{"compound": "monoclinic SrAu7In2Si2", "space_group": "C2/m, No. 12", "method": "r²SCAN", "permittivity at 633 nm (ε1)": -10, "permittivity at 633 nm (ε2)": 21}